Relaxed structures from a DFT study of Y at the Σ9 (114)[1-10] symmetric tilt grain boundary in bcc Mo

They can include metastable forms and reference structures, such as a clean host or a free molecule. Learned potentials proposed many of the starting structures, and made any amorphous part.

A periodic cell (143 Mo and 1 Y atoms), relaxed in r2SCAN with the first 20 atoms held:
144
Lattice="8.9117 0 0 0 9.4523 0 0 0 27.2938" pbc="T T T"
Mo 1.114 3.699 0.082
Mo 5.57 3.699 0.082
Mo 3.342 8.425 0.082
Mo 7.798 8.425 0.082
Mo 1.114 1.07 0.304
Mo 5.57 1.07 0.304
Mo 3.342 5.796 0.304
Mo 7.798 5.796 0.304
Mo 3.342 3.192 1.466
Mo 7.798 3.192 1.466
Mo 1.114 7.918 1.466
Mo 5.57 7.918 1.466
Mo 3.342 0.528 25.355
Mo 7.798 0.528 25.355
Mo 1.114 5.255 25.355
Mo 5.57 5.255 25.355
Mo 3.342 3.078 26.033
Mo 7.798 3.078 26.033
Mo 1.114 7.804 26.033
Mo 5.57 7.804 26.033
Mo 3.343 0.625 2.083
Mo 7.798 0.625 2.083
Mo 1.114 5.35 2.082
Mo 5.57 5.351 2.081
Mo 1.116 2.66 2.856
Mo 5.571 2.66 2.854
Mo 3.344 7.385 2.852
Mo 7.799 7.384 2.853
Mo 1.115 0.059 3.546
Mo 5.571 0.059 3.549
Mo 3.344 4.785 3.552
Mo 7.799 4.785 3.552
Mo 3.342 2.128 4.34
Mo 7.799 2.128 4.34
Mo 1.115 6.852 4.34
Mo 5.571 6.852 4.34
Mo 1.115 4.252 5.039
Mo 5.571 4.251 5.039
Mo 3.344 8.977 5.037
Mo 7.798 8.977 5.037
Mo 1.115 1.621 5.8
Mo 5.571 1.622 5.798
Mo 3.344 6.345 5.798
Mo 7.798 6.345 5.799
Mo 3.343 3.729 6.517
Mo 7.799 3.729 6.517
Mo 1.115 8.456 6.506
Mo 5.57 8.458 6.509
Mo 3.342 1.088 7.3
Mo 7.798 1.088 7.301
Mo 1.114 5.807 7.304
Mo 5.571 5.809 7.309
Mo 1.114 3.201 8.007
Mo 5.57 3.199 8.009
Mo 3.34 7.924 8.004
Mo 7.8 7.923 8.005
Mo 1.114 0.581 8.755
Mo 5.57 0.574 8.751
Mo 3.337 5.296 8.76
Mo 7.803 5.296 8.761
Mo 3.345 2.692 9.485
Mo 7.796 2.691 9.485
Mo 1.115 7.41 9.459
Mo 5.571 7.413 9.47
Mo 3.353 0.024 10.242
Mo 7.788 0.024 10.242
Mo 1.115 4.755 10.29
Mo 5.571 4.755 10.283
Mo 1.115 2.128 10.963
Mo 5.571 2.13 10.97
Mo 3.351 6.88 10.969
Mo 7.793 6.881 10.97
Mo 1.117 8.883 11.622
Mo 3.405 4.198 11.684
Mo 7.737 4.198 11.685
Mo 5.571 8.919 11.675
Mo 3.344 1.575 12.358
Mo 7.799 1.574 12.358
Mo 1.116 6.411 12.372
Mo 5.572 6.401 12.366
Mo 1.118 0.763 13.713
Mo 5.571 0.997 13.719
Y 1.115 3.642 13.738
Mo 3.386 5.807 13.738
Mo 7.758 5.808 13.738
Mo 5.564 3.634 13.852
Mo 3.388 8.373 14.018
Mo 7.747 8.373 14.022
Mo 3.339 1.516 15.119
Mo 7.801 1.515 15.118
Mo 1.113 6.315 15.147
Mo 5.569 6.298 15.134
Mo 3.402 4.124 15.797
Mo 7.737 4.124 15.795
Mo 1.113 8.799 15.824
Mo 5.568 8.832 15.777
Mo 5.569 2.045 16.516
Mo 1.113 2.054 16.517
Mo 3.35 6.783 16.55
Mo 7.787 6.782 16.55
Mo 1.113 4.661 17.218
Mo 5.569 4.656 17.214
Mo 3.349 9.39 17.235
Mo 7.788 9.39 17.236
Mo 3.345 2.594 18.016
Mo 7.795 2.594 18.015
Mo 1.114 7.32 18.037
Mo 5.57 7.316 18.028
Mo 1.113 0.482 18.717
Mo 5.569 0.474 18.723
Mo 3.335 5.198 18.735
Mo 7.804 5.198 18.735
Mo 1.114 3.097 19.479
Mo 5.57 3.096 19.476
Mo 3.339 7.827 19.489
Mo 7.8 7.826 19.489
Mo 3.342 0.99 20.193
Mo 7.797 0.99 20.193
Mo 1.114 5.71 20.195
Mo 5.57 5.71 20.188
Mo 3.342 3.63 20.986
Mo 7.799 3.63 20.985
Mo 1.115 8.358 20.99
Mo 5.57 8.36 20.988
Mo 1.114 1.518 21.689
Mo 5.57 1.518 21.691
Mo 3.343 6.245 21.697
Mo 7.797 6.245 21.698
Mo 1.115 4.141 22.441
Mo 5.57 4.14 22.441
Mo 3.343 8.869 22.443
Mo 7.797 8.869 22.442
Mo 3.342 2.021 23.157
Mo 7.798 2.021 23.157
Mo 1.114 6.746 23.156
Mo 5.57 6.747 23.156
Mo 3.342 4.681 23.945
Mo 7.799 4.681 23.944
Mo 1.115 9.408 23.947
Mo 5.571 9.407 23.944
Mo 1.115 2.558 24.653
Mo 5.571 2.558 24.654
Mo 3.344 7.283 24.658
Mo 7.798 7.283 24.658

A periodic cell (144 Mo and 1 Y atoms), relaxed in r2SCAN with the first 20 atoms held:
145
Lattice="8.9117 0 0 0 9.4523 0 0 0 27.2938" pbc="T T T"
Mo 1.114 3.699 0.082
Mo 5.57 3.699 0.082
Mo 3.342 8.425 0.082
Mo 7.798 8.425 0.082
Mo 1.114 1.07 0.304
Mo 5.57 1.07 0.304
Mo 3.342 5.796 0.304
Mo 7.798 5.796 0.304
Mo 3.342 3.192 1.466
Mo 7.798 3.192 1.466
Mo 1.114 7.918 1.466
Mo 5.57 7.918 1.466
Mo 3.342 0.528 25.355
Mo 7.798 0.528 25.355
Mo 1.114 5.255 25.355
Mo 5.57 5.255 25.355
Mo 3.342 3.078 26.033
Mo 7.798 3.078 26.033
Mo 1.114 7.804 26.033
Mo 5.57 7.804 26.033
Mo 3.342 0.619 2.068
Mo 7.798 0.62 2.067
Mo 1.114 5.345 2.068
Mo 5.57 5.345 2.068
Mo 1.115 2.647 2.838
Mo 5.57 2.646 2.841
Mo 3.343 7.374 2.832
Mo 7.798 7.374 2.832
Mo 1.115 0.047 3.531
Mo 5.571 0.045 3.535
Mo 3.343 4.773 3.531
Mo 7.798 4.772 3.531
Mo 3.344 2.111 4.313
Mo 7.797 2.11 4.313
Mo 1.114 6.837 4.309
Mo 5.57 6.836 4.316
Mo 1.114 4.232 5.007
Mo 5.57 4.23 5.012
Mo 3.345 8.96 5.008
Mo 7.797 8.96 5.008
Mo 1.114 1.593 5.767
Mo 5.57 1.595 5.777
Mo 3.345 6.327 5.757
Mo 7.795 6.327 5.756
Mo 3.344 3.702 6.475
Mo 7.796 3.701 6.475
Mo 1.114 8.432 6.474
Mo 5.57 8.431 6.486
Mo 1.114 5.784 7.242
Mo 3.347 1.062 7.258
Mo 7.793 1.061 7.258
Mo 5.57 5.783 7.26
Mo 1.114 3.162 7.952
Mo 5.57 3.164 7.977
Mo 3.345 7.898 7.958
Mo 7.794 7.897 7.958
Mo 1.113 0.534 8.711
Mo 5.57 0.537 8.75
Mo 3.338 5.271 8.681
Mo 7.802 5.271 8.68
Mo 3.344 2.627 9.415
Mo 7.795 2.627 9.414
Mo 1.114 7.377 9.403
Mo 5.57 7.363 9.441
Mo 1.115 4.732 10.182
Mo 5.571 4.714 10.206
Mo 3.363 9.43 10.197
Mo 7.777 9.431 10.198
Mo 1.115 2.079 10.902
Mo 3.353 6.843 10.894
Mo 7.788 6.843 10.893
Mo 5.57 2.131 10.994
Mo 3.291 4.205 11.52
Mo 7.852 4.207 11.519
Mo 1.114 8.845 11.573
Mo 5.57 8.866 11.703
Mo 3.291 1.495 12.297
Mo 7.852 1.496 12.295
Mo 5.57 6.256 12.339
Mo 1.114 6.398 12.308
Mo 3.404 8.406 13.394
Mo 7.737 8.403 13.402
Mo 3.309 5.906 13.737
Mo 7.832 5.904 13.735
Mo 1.114 0.649 13.795
Mo 5.573 1.044 13.765
Y 1.115 3.609 13.759
Mo 4.376 3.567 13.786
Mo 6.769 3.564 13.785
Mo 5.57 6.291 15.142
Mo 3.283 1.43 15.182
Mo 7.858 1.43 15.183
Mo 1.113 6.4 15.176
Mo 5.57 8.854 15.787
Mo 1.114 8.821 15.926
Mo 3.284 4.188 15.983
Mo 7.854 4.187 15.983
Mo 5.569 2.087 16.503
Mo 1.114 2.05 16.595
Mo 3.353 6.833 16.559
Mo 7.787 6.833 16.559
Mo 1.113 4.702 17.305
Mo 5.569 4.683 17.259
Mo 3.364 9.395 17.303
Mo 7.775 9.395 17.302
Mo 5.57 7.334 18.046
Mo 3.346 2.585 18.07
Mo 7.793 2.585 18.072
Mo 1.114 7.342 18.091
Mo 1.113 0.493 18.792
Mo 5.569 0.492 18.755
Mo 3.343 5.227 18.802
Mo 7.797 5.226 18.802
Mo 1.115 3.107 19.54
Mo 5.57 3.11 19.512
Mo 3.346 7.836 19.517
Mo 7.792 7.835 19.517
Mo 3.346 1.002 20.228
Mo 7.793 1.002 20.228
Mo 1.113 5.729 20.242
Mo 5.569 5.725 20.22
Mo 3.342 3.639 21.014
Mo 7.797 3.639 21.015
Mo 1.115 8.37 21.027
Mo 5.57 8.368 21.013
Mo 1.114 1.528 21.726
Mo 5.569 1.529 21.716
Mo 3.345 6.258 21.729
Mo 7.795 6.258 21.729
Mo 5.57 4.148 22.461
Mo 1.114 4.15 22.467
Mo 3.343 8.875 22.461
Mo 7.795 8.875 22.461
Mo 3.343 2.027 23.176
Mo 7.795 2.027 23.176
Mo 1.114 6.754 23.178
Mo 5.569 6.751 23.173
Mo 3.342 4.684 23.959
Mo 7.798 4.685 23.96
Mo 1.114 9.413 23.966
Mo 5.57 9.41 23.962
Mo 1.114 2.559 24.671
Mo 5.57 2.559 24.669
Mo 3.343 7.283 24.675
Mo 7.798 7.284 24.675

A periodic cell (143 Mo and 1 Y atoms), relaxed in r2SCAN with the first 20 atoms held:
144
Lattice="8.9117 0 0 0 9.4523 0 0 0 27.2938" pbc="T T T"
Mo 1.114 3.699 0.082
Mo 5.57 3.699 0.082
Mo 3.342 8.425 0.082
Mo 7.798 8.425 0.082
Mo 1.114 1.07 0.304
Mo 5.57 1.07 0.304
Mo 3.342 5.796 0.304
Mo 7.798 5.796 0.304
Mo 3.342 3.192 1.466
Mo 7.798 3.192 1.466
Mo 1.114 7.918 1.466
Mo 5.57 7.918 1.466
Mo 3.342 0.528 25.355
Mo 7.798 0.528 25.355
Mo 1.114 5.255 25.355
Mo 5.57 5.255 25.355
Mo 3.342 3.078 26.033
Mo 7.798 3.078 26.033
Mo 1.114 7.804 26.033
Mo 5.57 7.804 26.033
Mo 3.342 0.637 2.077
Mo 7.798 0.637 2.077
Mo 1.115 5.363 2.073
Mo 5.57 5.363 2.074
Mo 1.115 2.68 2.859
Mo 5.571 2.679 2.859
Mo 3.343 7.405 2.86
Mo 7.799 7.405 2.856
Mo 1.115 0.085 3.548
Mo 5.571 0.085 3.548
Mo 3.344 4.811 3.547
Mo 7.799 4.811 3.549
Mo 3.342 2.159 4.337
Mo 7.799 2.161 4.34
Mo 1.116 6.888 4.334
Mo 5.57 6.888 4.334
Mo 1.117 4.292 5.034
Mo 5.569 4.292 5.033
Mo 3.343 9.018 5.038
Mo 7.799 9.017 5.035
Mo 1.114 1.663 5.804
Mo 5.572 1.663 5.803
Mo 3.343 6.391 5.802
Mo 7.798 6.389 5.802
Mo 3.342 3.78 6.514
Mo 7.799 3.782 6.515
Mo 1.116 8.508 6.512
Mo 5.569 8.508 6.513
Mo 3.343 1.143 7.297
Mo 7.798 1.146 7.298
Mo 1.113 5.878 7.285
Mo 5.571 5.878 7.285
Mo 1.113 3.263 7.996
Mo 5.572 3.263 7.995
Mo 3.342 7.988 8.007
Mo 7.798 7.996 8.003
Mo 1.117 0.633 8.78
Mo 5.566 0.633 8.779
Mo 3.342 5.363 8.762
Mo 7.798 5.365 8.77
Mo 3.342 2.752 9.474
Mo 7.798 2.756 9.484
Mo 1.115 7.49 9.473
Mo 5.569 7.49 9.474
Mo 1.106 4.854 10.23
Mo 5.577 4.854 10.231
Mo 3.342 0.11 10.263
Mo 7.799 0.119 10.261
Mo 1.106 2.241 10.944
Mo 5.578 2.24 10.944
Mo 7.798 6.987 10.931
Mo 3.342 6.981 10.975
Mo 3.342 4.271 11.669
Mo 7.798 4.315 11.728
Mo 1.124 9.035 11.761
Mo 5.561 9.036 11.76
Mo 3.343 1.676 12.376
Mo 7.798 1.76 12.434
Mo 1.139 6.452 12.367
Mo 5.547 6.451 12.367
Mo 1.243 3.843 13.242
Mo 5.441 3.842 13.246
Mo 7.798 8.487 13.241
Mo 7.8 6.017 13.73
Mo 5.596 1.25 13.777
Mo 1.092 1.252 13.777
Mo 3.345 5.809 13.77
Mo 3.339 8.466 13.93
Mo 3.344 1.492 15.138
Mo 7.8 0.837 15.204
Y 7.8 3.735 15.191
Mo 1.144 6.222 15.161
Mo 5.545 6.223 15.161
Mo 1.175 8.759 15.744
Mo 5.51 8.759 15.747
Mo 3.342 4.053 15.775
Mo 3.344 6.72 16.534
Mo 7.8 6.724 16.52
Mo 1.133 1.953 16.58
Mo 5.553 1.953 16.579
Mo 1.141 4.589 17.245
Mo 5.545 4.59 17.244
Mo 3.342 9.303 17.227
Mo 7.797 9.236 17.405
Mo 3.343 2.521 18.027
Mo 7.799 2.475 18.005
Mo 1.126 7.236 18.038
Mo 5.559 7.236 18.038
Mo 3.343 5.123 18.728
Mo 7.798 5.113 18.682
Mo 1.138 0.393 18.752
Mo 5.546 0.394 18.752
Mo 1.114 3.044 19.493
Mo 5.57 3.044 19.493
Mo 3.342 7.753 19.495
Mo 7.798 7.755 19.516
Mo 3.342 0.937 20.2
Mo 7.798 0.952 20.215
Mo 1.103 5.655 20.203
Mo 5.581 5.655 20.202
Mo 3.343 3.584 20.984
Mo 7.798 3.579 20.982
Mo 1.113 8.312 20.998
Mo 5.572 8.311 20.998
Mo 1.117 1.478 21.696
Mo 5.569 1.478 21.695
Mo 3.342 6.197 21.688
Mo 7.798 6.189 21.69
Mo 1.114 4.107 22.448
Mo 5.572 4.107 22.449
Mo 3.343 8.832 22.451
Mo 7.799 8.831 22.454
Mo 3.343 1.993 23.16
Mo 7.798 1.995 23.159
Mo 1.115 6.718 23.163
Mo 5.57 6.718 23.163
Mo 3.343 4.659 23.945
Mo 7.799 4.657 23.94
Mo 1.115 9.388 23.949
Mo 5.57 9.388 23.948
Mo 1.115 2.542 24.659
Mo 5.572 2.541 24.658
Mo 3.343 7.264 24.658
Mo 7.799 7.264 24.656

A periodic cell (143 Mo and 1 Y atoms), relaxed in r2SCAN with the first 20 atoms held:
144
Lattice="8.9117 0 0 0 9.4523 0 0 0 27.2938" pbc="T T T"
Mo 1.114 3.699 0.082
Mo 5.57 3.699 0.082
Mo 3.342 8.425 0.082
Mo 7.798 8.425 0.082
Mo 1.114 1.07 0.304
Mo 5.57 1.07 0.304
Mo 3.342 5.796 0.304
Mo 7.798 5.796 0.304
Mo 3.342 3.192 1.466
Mo 7.798 3.192 1.466
Mo 1.114 7.918 1.466
Mo 5.57 7.918 1.466
Mo 3.342 0.528 25.355
Mo 7.798 0.528 25.355
Mo 1.114 5.255 25.355
Mo 5.57 5.255 25.355
Mo 3.342 3.078 26.033
Mo 7.798 3.078 26.033
Mo 1.114 7.804 26.033
Mo 5.57 7.804 26.033
Mo 3.343 0.611 2.081
Mo 7.798 0.614 2.075
Mo 1.114 5.339 2.082
Mo 5.569 5.338 2.081
Mo 1.115 2.637 2.849
Mo 5.571 2.637 2.849
Mo 3.343 7.36 2.851
Mo 7.798 7.359 2.851
Mo 1.115 0.032 3.544
Mo 5.571 0.032 3.545
Mo 3.343 4.755 3.551
Mo 7.799 4.754 3.555
Mo 3.342 2.091 4.331
Mo 7.798 2.094 4.331
Mo 1.115 6.815 4.33
Mo 5.569 6.815 4.33
Mo 1.114 4.207 5.031
Mo 5.572 4.208 5.031
Mo 3.342 8.933 5.027
Mo 7.798 8.933 5.023
Mo 1.116 1.573 5.794
Mo 5.568 1.573 5.795
Mo 3.342 6.288 5.806
Mo 7.799 6.279 5.801
Mo 3.342 3.675 6.515
Mo 7.798 3.669 6.518
Mo 1.113 8.399 6.497
Mo 5.571 8.399 6.496
Mo 3.342 1.026 7.287
Mo 7.797 1.042 7.266
Mo 1.103 5.741 7.291
Mo 5.581 5.742 7.29
Mo 1.113 3.134 7.997
Mo 5.57 3.134 7.996
Mo 3.341 7.838 7.992
Mo 7.798 7.838 7.969
Mo 1.142 0.479 8.729
Mo 5.541 0.479 8.73
Mo 3.341 5.208 8.768
Mo 7.797 5.197 8.82
Mo 7.798 2.549 9.488
Mo 3.342 2.605 9.466
Mo 1.123 7.317 9.459
Mo 5.561 7.317 9.459
Mo 7.798 9.323 10.053
Mo 3.341 9.388 10.242
Mo 1.132 4.668 10.257
Mo 5.551 4.669 10.256
Mo 1.138 2.025 10.917
Mo 5.546 2.024 10.914
Mo 3.342 6.81 10.969
Mo 7.798 6.816 10.994
Mo 3.342 4.132 11.705
Mo 1.185 8.832 11.71
Mo 5.497 8.83 11.713
Mo 7.797 0.808 12.301
Mo 3.343 1.574 12.349
Y 7.797 3.736 12.304
Mo 1.14 6.296 12.339
Mo 5.547 6.294 12.338
Mo 1.094 1.198 13.701
Mo 5.591 1.201 13.701
Mo 3.342 5.828 13.72
Mo 7.799 5.957 13.771
Mo 3.341 8.493 13.986
Mo 1.279 3.787 14.198
Mo 5.401 3.788 14.2
Mo 7.795 8.417 14.246
Mo 3.34 1.599 15.111
Mo 7.797 1.693 15.057
Mo 1.132 6.367 15.134
Mo 5.549 6.366 15.134
Mo 1.12 8.955 15.729
Mo 5.56 8.955 15.728
Mo 3.341 4.202 15.805
Mo 7.796 4.234 15.767
Mo 1.103 2.16 16.538
Mo 5.578 2.16 16.537
Mo 3.341 6.896 16.526
Mo 7.796 6.905 16.565
Mo 3.341 0.029 17.228
Mo 7.797 0.039 17.238
Mo 1.107 4.763 17.257
Mo 5.574 4.764 17.257
Mo 3.342 2.663 18.022
Mo 7.797 2.67 18.01
Mo 1.114 7.402 18.024
Mo 5.569 7.401 18.023
Mo 1.113 0.543 18.709
Mo 5.568 0.542 18.709
Mo 3.341 5.269 18.731
Mo 7.797 5.275 18.723
Mo 1.11 3.165 19.487
Mo 5.573 3.165 19.487
Mo 3.341 7.894 19.483
Mo 7.797 7.899 19.489
Mo 3.342 1.05 20.197
Mo 7.798 1.052 20.199
Mo 1.114 5.78 20.205
Mo 5.569 5.78 20.206
Mo 3.342 3.684 20.986
Mo 7.799 3.685 20.984
Mo 1.116 8.412 20.986
Mo 5.569 8.412 20.985
Mo 1.114 1.563 21.688
Mo 5.57 1.563 21.688
Mo 3.342 6.291 21.692
Mo 7.798 6.289 21.692
Mo 1.117 4.181 22.442
Mo 5.569 4.181 22.441
Mo 3.342 8.909 22.439
Mo 7.799 8.907 22.442
Mo 3.342 2.05 23.161
Mo 7.798 2.051 23.159
Mo 1.116 6.778 23.162
Mo 5.569 6.779 23.161
Mo 3.344 4.703 23.947
Mo 7.798 4.705 23.947
Mo 1.114 9.429 23.947
Mo 5.572 9.429 23.947
Mo 1.115 2.573 24.652
Mo 5.571 2.572 24.652
Mo 3.342 7.299 24.653
Mo 7.798 7.298 24.657

A periodic cell (143 Mo and 1 Y atoms), relaxed in r2SCAN with the first 20 atoms held:
144
Lattice="8.9117 0 0 0 9.4523 0 0 0 27.2938" pbc="T T T"
Mo 1.114 3.699 0.082
Mo 5.57 3.699 0.082
Mo 3.342 8.425 0.082
Mo 7.798 8.425 0.082
Mo 1.114 1.07 0.304
Mo 5.57 1.07 0.304
Mo 3.342 5.796 0.304
Mo 7.798 5.796 0.304
Mo 3.342 3.192 1.466
Mo 7.798 3.192 1.466
Mo 1.114 7.918 1.466
Mo 5.57 7.918 1.466
Mo 3.342 0.528 25.355
Mo 7.798 0.528 25.355
Mo 1.114 5.255 25.355
Mo 5.57 5.255 25.355
Mo 3.342 3.078 26.033
Mo 7.798 3.078 26.033
Mo 1.114 7.804 26.033
Mo 5.57 7.804 26.033
Mo 3.343 0.626 2.08
Mo 7.797 0.627 2.08
Mo 1.114 5.351 2.085
Mo 5.57 5.353 2.083
Mo 1.115 2.661 2.848
Mo 5.571 2.664 2.853
Mo 3.344 7.389 2.853
Mo 7.798 7.388 2.853
Mo 1.115 0.064 3.545
Mo 5.571 0.065 3.546
Mo 3.342 4.79 3.547
Mo 7.799 4.79 3.547
Mo 3.342 2.135 4.336
Mo 7.798 2.135 4.336
Mo 1.114 6.859 4.333
Mo 5.57 6.859 4.339
Mo 1.115 4.262 5.042
Mo 5.57 4.258 5.04
Mo 3.342 8.984 5.035
Mo 7.798 8.984 5.034
Mo 1.114 1.635 5.785
Mo 5.569 1.63 5.794
Mo 3.346 6.356 5.797
Mo 7.794 6.356 5.798
Mo 3.346 3.74 6.509
Mo 7.794 3.739 6.508
Mo 1.114 8.463 6.506
Mo 5.57 8.467 6.507
Mo 3.341 1.102 7.291
Mo 7.797 1.102 7.29
Mo 1.113 5.809 7.289
Mo 5.569 5.821 7.303
Mo 1.113 3.212 8.005
Mo 5.569 3.21 8.015
Mo 3.346 7.935 8.001
Mo 7.791 7.936 8.001
Mo 1.113 0.603 8.709
Mo 5.568 0.589 8.756
Mo 3.337 5.314 8.761
Mo 7.8 5.314 8.761
Mo 3.33 2.717 9.468
Mo 7.808 2.718 9.467
Mo 1.113 7.423 9.456
Mo 5.569 7.422 9.475
Mo 3.364 0.053 10.231
Mo 7.773 0.054 10.23
Mo 1.113 4.784 10.283
Mo 5.569 4.772 10.263
Mo 1.114 2.189 10.956
Mo 5.57 2.178 10.991
Mo 3.357 6.89 10.994
Mo 7.782 6.89 10.994
Mo 1.113 8.885 11.452
Mo 3.339 4.204 11.691
Mo 7.8 4.204 11.691
Mo 5.569 8.914 11.675
Mo 3.415 1.653 12.336
Mo 7.726 1.653 12.336
Mo 1.114 6.41 12.379
Mo 5.57 6.362 12.37
Y 1.113 0.757 13.704
Mo 5.571 1.011 13.72
Mo 3.355 5.742 13.724
Mo 7.784 5.741 13.724
Mo 5.565 3.653 13.984
Mo 1.112 3.76 14.032
Mo 3.511 8.297 14.072
Mo 7.623 8.296 14.069
Mo 1.111 6.242 15.113
Mo 5.567 6.218 15.142
Mo 3.394 1.511 15.154
Mo 7.742 1.512 15.154
Mo 3.335 4.077 15.749
Mo 7.799 4.079 15.75
Mo 5.568 8.792 15.794
Mo 1.111 8.762 15.944
Mo 1.111 2.043 16.533
Mo 5.567 2.039 16.518
Mo 3.351 6.748 16.536
Mo 7.784 6.747 16.535
Mo 1.112 4.644 17.23
Mo 5.567 4.63 17.233
Mo 3.356 9.372 17.259
Mo 7.778 9.372 17.259
Mo 3.329 2.577 18.034
Mo 7.807 2.578 18.034
Mo 1.112 7.293 18.025
Mo 5.568 7.283 18.037
Mo 5.569 0.453 18.73
Mo 3.334 5.174 18.721
Mo 7.802 5.174 18.721
Mo 1.113 0.463 18.761
Mo 1.112 3.075 19.485
Mo 5.568 3.076 19.477
Mo 3.342 7.803 19.492
Mo 7.795 7.804 19.492
Mo 3.342 0.973 20.208
Mo 7.795 0.972 20.208
Mo 1.113 5.687 20.213
Mo 5.569 5.694 20.201
Mo 3.345 3.616 20.992
Mo 7.794 3.616 20.992
Mo 1.113 8.337 20.988
Mo 5.569 8.343 20.993
Mo 1.114 1.51 21.704
Mo 5.569 1.505 21.699
Mo 3.343 6.231 21.694
Mo 7.794 6.231 21.695
Mo 1.113 4.134 22.439
Mo 5.57 4.13 22.443
Mo 3.342 8.856 22.447
Mo 7.797 8.856 22.447
Mo 3.341 2.014 23.161
Mo 7.798 2.015 23.161
Mo 1.113 6.739 23.166
Mo 5.569 6.737 23.161
Mo 3.341 4.674 23.948
Mo 7.799 4.675 23.948
Mo 1.114 9.4 23.945
Mo 5.571 9.402 23.946
Mo 1.115 2.551 24.662
Mo 5.571 2.553 24.659
Mo 3.343 7.278 24.657
Mo 7.798 7.278 24.657

A slab (143 Mo and 1 Y atoms), relaxed in r2SCAN with the first 20 atoms held:
144
Lattice="8.9117 0 0 0 9.4523 0 0 0 38.85" pbc="T T F"
Mo 3.34 0.533 18.124
Mo 7.796 0.533 18.124
Mo 1.112 5.259 18.124
Mo 5.568 5.259 18.124
Mo 3.34 3.082 18.81
Mo 7.796 3.082 18.81
Mo 1.112 7.808 18.81
Mo 5.568 7.808 18.81
Mo 1.112 3.729 20.151
Mo 5.568 3.729 20.151
Mo 3.34 8.455 20.151
Mo 7.796 8.455 20.151
Mo 1.112 1.107 20.379
Mo 5.568 1.107 20.379
Mo 3.34 5.833 20.379
Mo 7.796 5.833 20.379
Mo 3.34 3.213 21.536
Mo 7.796 3.213 21.536
Mo 1.112 7.939 21.536
Mo 5.568 7.939 21.536
Mo 1.112 1.048 6.497
Mo 5.567 1.048 6.497
Mo 3.34 5.775 6.497
Mo 7.795 5.775 6.497
Mo 1.11 3.507 7.136
Mo 5.566 3.507 7.136
Mo 3.338 8.234 7.136
Mo 7.794 8.234 7.136
Mo 3.338 1.495 7.759
Mo 7.794 1.495 7.759
Mo 1.11 6.221 7.759
Mo 5.566 6.221 7.759
Mo 3.339 4.135 8.454
Mo 7.795 4.135 8.454
Mo 1.111 8.861 8.454
Mo 5.567 8.861 8.454
Mo 1.111 2.074 9.287
Mo 5.567 2.074 9.287
Mo 3.339 6.8 9.287
Mo 7.795 6.8 9.287
Mo 1.11 4.682 10.005
Mo 5.566 4.682 10.005
Mo 3.338 9.408 10.005
Mo 7.794 9.408 10.005
Mo 3.339 2.569 10.749
Mo 7.795 2.569 10.749
Mo 1.111 7.295 10.75
Mo 5.567 7.295 10.749
Mo 1.111 0.454 11.473
Mo 5.567 0.454 11.473
Mo 3.339 5.18 11.473
Mo 7.795 5.18 11.473
Mo 1.111 3.088 12.248
Mo 5.567 3.088 12.248
Mo 3.339 7.814 12.248
Mo 7.795 7.814 12.248
Mo 3.339 0.989 12.961
Mo 7.795 0.99 12.961
Mo 1.111 5.715 12.961
Mo 5.567 5.716 12.961
Mo 3.339 3.627 13.724
Mo 7.795 3.627 13.724
Mo 1.111 8.354 13.724
Mo 5.567 8.354 13.724
Mo 1.112 1.516 14.448
Mo 5.567 1.516 14.448
Mo 3.34 6.242 14.447
Mo 7.795 6.242 14.447
Mo 1.112 4.14 15.204
Mo 5.568 4.14 15.204
Mo 3.34 8.867 15.204
Mo 7.796 8.867 15.204
Mo 3.341 2.019 15.926
Mo 7.796 2.019 15.926
Mo 1.113 6.745 15.926
Mo 5.569 6.745 15.926
Mo 3.341 4.675 16.703
Mo 7.797 4.676 16.703
Mo 1.113 9.402 16.703
Mo 5.569 9.402 16.703
Mo 1.113 2.556 17.425
Mo 5.569 2.556 17.425
Mo 3.341 7.282 17.423
Mo 7.797 7.282 17.424
Mo 3.34 0.648 22.171
Mo 7.796 0.648 22.166
Mo 1.112 5.374 22.16
Mo 5.568 5.374 22.161
Mo 1.113 2.685 22.933
Mo 5.568 2.685 22.933
Mo 3.341 7.409 22.925
Mo 7.797 7.408 22.931
Mo 1.113 0.083 23.629
Mo 5.567 0.083 23.629
Mo 3.34 4.806 23.641
Mo 7.796 4.807 23.636
Mo 3.339 2.153 24.423
Mo 7.795 2.152 24.422
Mo 1.111 6.879 24.42
Mo 5.567 6.879 24.42
Mo 1.111 4.277 25.126
Mo 5.568 4.276 25.127
Mo 3.339 9.001 25.14
Mo 7.795 9.003 25.13
Mo 1.112 1.647 25.885
Mo 5.566 1.647 25.885
Mo 3.339 6.371 25.873
Mo 7.794 6.372 25.884
Mo 3.339 3.746 26.622
Mo 7.795 3.752 26.608
Mo 1.115 8.485 26.597
Mo 5.563 8.486 26.596
Mo 3.338 1.123 27.396
Mo 7.794 1.115 27.388
Mo 1.115 5.839 27.385
Mo 5.562 5.839 27.385
Mo 1.121 3.231 28.095
Mo 5.555 3.231 28.096
Mo 7.794 7.949 28.096
Mo 3.337 7.963 28.113
Mo 1.106 0.619 28.839
Mo 5.569 0.619 28.839
Mo 3.338 5.349 28.833
Mo 7.793 5.329 28.855
Mo 7.794 2.719 29.573
Mo 1.102 7.445 29.551
Mo 5.574 7.445 29.551
Mo 3.338 2.712 29.665
Mo 3.338 0.033 30.37
Mo 7.793 0.05 30.388
Mo 1.107 4.803 30.39
Mo 5.57 4.802 30.389
Mo 1.052 2.162 31.064
Mo 5.623 2.163 31.064
Mo 3.337 6.869 31.092
Mo 7.794 6.873 31.09
Mo 7.792 4.192 31.733
Mo 3.338 4.297 31.672
Mo 1.113 8.903 31.683
Mo 5.565 8.902 31.682
Mo 7.793 1.728 32.36
Mo 1.107 6.437 32.358
Mo 5.571 6.439 32.358
Y 3.339 1.538 32.95
